LAK on r²SCAN geometries predicts that an O atom (bonded to 2 Ga and 1 Zn at 1.86 to 2.01 Å) in amorphous InGaZnO_x (In/Ga/Zn molar ratio 1/1/2) (non-defective cell, melt-quench realization 3) (remark: such values missed their lab check; a learned potential made the glass) has a quadrupole coupling C_Q of ¹⁷O of 4.27 MHz. LC-ωPBE-D3(BJ)/SMD//B3LYP-D4 gives F⁻ attack on a Si(CH<sub>3</sub>)(OH)<sub>2</sub>-NHSiH<sub>3</sub> cluster representing SiCN with Si–N bond rupture in aqueous medium (1 M etchant, 3 more waters treated explicitly, associative channel) (remark: this method missed its lab check) a Gibbs energy of the reactant complex relative to the separated reactants (25 °C) of 27.8 kJ/mol, a Gibbs energy of the first transition state relative to the separated reactants (Si-F forms, 25 °C) of 61.8 kJ/mol, a Gibbs energy of the first intermediate relative to the separated reactants (adduct, 25 °C) of 57.4 kJ/mol, a Gibbs energy of the second transition state relative to the separated reactants (H transfer, 25 °C) of 80.9 kJ/mol, a Gibbs energy of the second intermediate relative to the separated reactants (adduct, 25 °C) of 75.1 kJ/mol and a Gibbs energy of the product complex relative to the separated reactants (25 °C) of 8.4 kJ/mol. scalar-relativistic ωB97M-V gives an isolated pair of neutral Co and Cu atoms (lowest electronic state found, relative to the separate atoms) (remark: not checked against measurements) an interaction energy (0.6 Å apart) of 632.4 eV, an interaction energy (0.7 Å apart) of 361.2 eV, an interaction energy (0.8 Å apart) of 218.5 eV, an interaction energy (0.9 Å apart) of 132.5 eV, an interaction energy (1 Å apart) of 80.23 eV and an interaction energy (1.1 Å apart) of 48.98 eV. DD-PBE0 predicts that O-site F in amorphous Ga-Zn mixed oxide ([Ga]:[Zn] = 1:1) (O site originally coordinated by two Ga at 1.83 and 1.88 Å and one Zn at 1.99 Å) (remark: a learned potential made the glass; not checked against measurements; one site in one model; includes a lasting rearrangement of the glass) has a transition level below conduction band (+1/-1) of 0.63 eV. harmonic transition-state theory on optB88-vdW//rev-vdW-DF2 gives SiCl<sub>2</sub>OH(ads) → SiClOH(ads) + Cl(ads) on tetragonal MoSi<sub>2</sub>(110) (Mo/Si termination) (remark: the same calculation in rev-vdW-DF2 missed its lab check on barriers; the saddle is mainly another motion than the bond's breaking) a log10 of the forward rate constant in s⁻¹ (200 °C) of 11.9, a log10 of the forward rate constant in s⁻¹ (300 °C) of 12.0, a log10 of the forward rate constant in s⁻¹ (400 °C) of 12.1 and a log10 of the backward rate constant in s⁻¹ (300 °C, per site at unit coverages) of 10.6. PBEsol on r²SCAN+rVV10 geometries predicts that the Ruddlesden-Popper phase Ba<sub>4</sub>Sn<sub>3</sub>O<sub>10</sub> (stress-free I4/mmm structure, axes of the undistorted Ruddlesden-Popper cell, a ≤ b) (remark: not checked against measurements) has a mean Born effective charge of O along a of -2.41 e, a mean Born effective charge of O along b of -2.41 e and a mean Born effective charge of O along c of -2.37 e. rev-vdW-DF2//r²SCAN+rVV10 predicts that the reaction O-[C5H13O2Si]* + MoO2Cl2 → O-MoOCl2(O[C5H13O2Si])* at a full inhibitor layer of trimethoxy(propyl)silane (bound by Si(nPr)(OMe)3 + H* → SiC5H13O2* + CH4O; 2.3 per nm²) on hydroxylated ZrO<sub>2</sub>(-111) in the monoclinic phase, with 4.5 bridging OH/nm² (1.33 nm² supercell) (remark: not checked against measurements; other bonds change too) has a reaction energy (from the separated reactants to the adsorbed products) of -0.09 eV. PBEsol gives the band of the antisymmetric deformation of CH3 bonded to Si (2 modes per cell) at the reacting site after the step SiH3CH3(g) → SiH2CH3* + H* (at the two atoms of one dimer (bare Si and bare Ge)) on clean Si(001)-2×1 (2.4 nm² cell) (remark: the product may have lower forms) a harmonic wavenumber (intensity-weighted mean) of 1373 cm-1.